Calculated properties

Formula; Symmetry; Case; Theory; Remark; Result
Cd₂Hg₂SSe₃ (112̄0) surface; #156; 8.6 Å film; HISS; -; CBM depth below vacuum 4.27 eV
SrGe₂ (strontium digermanide); #166; (112̄0) facet, 6.2 Å film; PBEsol+D3(BJ); doubtful: it includes the strain energy of another functional's geometry; surface energy σ 0.97 J m-2
Sc₄Pt₂NiZn; #166; substitutional Zr on the Sc site (Zr_{Sc}) (14-fold site), 1 in 16; HSE; -; near-Fermi-level density of states (DOS, window half-width ≈ 0.4 eV) 0.504 states/eV per atom
Li2InGaS4; I-4; -; PBEsol+D3(BJ)+SOC; -; electron effective mass m* 0.31 m_0
In₃GaTe₂Se₂; #160; -; TPSSh; -; "theoretical widest band gap in the vicinity of the Fermi level 0.490 eV; theoretical gap between the highest occupied and lowest unoccupied levels 0.490 eV"
infinite-layer SrCuO₂; #123; substitutional N on the O site (N_{O}), 1 in 16; GGA-PBEsol; -; near-Fermi-level density of states (DOS, window half-width ≈ 0.4 eV) 0.336 states/eV per atom
NbNiSi (100) surface; #129; 8.8 Å film; MS-B86bl; -; near-Fermi-level density of states (DOS, window half-width ≈ 0.2 eV) 0.904 states/eV per atom
ZrTaW₂C₄; #11; -; PET-OMAD-S (machine-learned potential); -; "G_Hill 157.0 GPa; E_Hill 400.8 GPa; Voigt-Reuss-Hill Poisson ratio ν_VRH 0.276; aggregate compressional wave velocity V_P 6.239 km/s; transverse elastic wave velocity in the polycrystal 3.470 km/s; Debye temperature from elastic wave velocities 518.1 K"
NaBGeO₄ (100) surface; #82; 7.2 Å film; GGA-PBEsol; -; ionisation energy 5.05 eV
SrTeO₄ (strontium tellurate); #13; (010) facet, 18.1 Å film; PBEsol+D3; -; ionisation energy 5.38 eV
MoN (molybdenum mononitride); #194; substitutional Ge on the Mo site (Ge_{Mo}) (site 1 of 2), 1 in 16; AM05; -; near-Fermi-level density of states (DOS, window half-width ≈ 0.4 eV) 0.412 states/eV per atom
zinc blende beryllium polonide; #216; neutral Be vacancy defect (v_{Be}), 32-atom cell, Be-rich; r²SCAN; -; formation energy E_f 1.35 eV
Sr₂ZnO₃ (001) surface; #15; 11.8 Å film; optB88-vdW; -; theoretical min. direct gap 2.154 eV
BaZn₃Ga; #107; neutral Ga vacancy defect (v_{Ga}), 25-atom cell; r2SCAN+SOC; -; near-Fermi-level density of states (DOS, window half-width ≈ 0.4 eV) 0.460 states/eV per atom
Pt5NiAs; Pmmm; Zn substituting for As, 1 in 4; HSE; -; "near-Fermi-level density of states (DOS, window half-width ≈ 0.4 eV) 0.444 states/eV per atom; net spin magnetic moment per cell 0.000 Bohr magnetons; max. atomic spin moment m_s 1.617 Bohr magnetons"
Ga3Al2P3Sb2; R3m; (11-20) surface, 8.1 Å film; HSE; -; theoretical band gap 1.50 eV